First-principles data

Co₂₁Ge₂B₆ (space group Fm3̄m) by r²SCAN => magnetization M 0.85 μB per atom [experimental value: saturation moment per atom = 0.406 μB (Cr23C6 type)]
AgPtO2 (space group P2/m) by an optimally tuned hybrid (PBE-based) => tuned fraction of short-range exact exchange 22.4 %, position variance ⟨r²⟩ − ⟨r⟩² of the tuning Wannier function 1.65 Å²
C15 W₂Hf(111) slab (space group Fd3̄m), slab: large by r²SCAN => H₂O adsorption energy using the regularized-restored SCAN (r²SCAN) functional -1.15 eV, NH₃ adsorption energy using the regularized-restored SCAN (r²SCAN) functional -1.36 eV, H₂O adsorption energy minus NH₃ adsorption energy with the r2SCAN meta-GGA functional 0.208 eV
SrGeO₄H₂ (space group Cc) by HSE => atomic volume 11.7 Å³/atom
terbium palladium germanide (Tb₂Pd₅Ge₂) (space group P4/mmm) by r²SCAN => atomic volume 17.7 Å³/atom
CaAgP (space group P63/mmc) by r²SCAN => bulk modulus B 68 GPa
Li₅SbO₅ (space group C2/m), gap: HSE06 by the Bethe-Salpeter equation (on r²SCAN's bands) => BSE-calculated electron–hole binding energy of the lowest-lying spin-singlet exciton 0.935 eV, splitting between the lowest singlet and the lowest bright exciton 434 meV, energy spacing from the lowest singlet exciton (S1) to the first nondark one 434 meV, total oscillator strength of the lowest bright exciton 1.21 per nm³, first bright exciton's oscillator strength in its most strongly absorbed polarisation 3.6 per nm³, singlet–triplet energy gap ΔEST 240.1 meV
tantalum boride (Ta₂B) (space group I4/m) by r²SCAN => magnetization M 0.00 μB per atom